We ran r2SCAN+rVV10 on Pd5TlTe (space group P4/mmm) and found that its net magnetization is 0.00 μB per atom.

We ran r2SCAN on Nb₆AuIn (space group Pmna) and found that its ΔE_f is -0.09 eV atom⁻¹.

When V₂WO₈ (space group Pmmn) is calculated with r2SCAN+rVV10 (remark: without LO-TO splitting), the top zone-centre optical mode is 1003 1/cm.

We ran HSE06 on Ca3YCoHf5Ti5SnO28 (space group P1) and found that its theoretical band gap is 4.07 eV.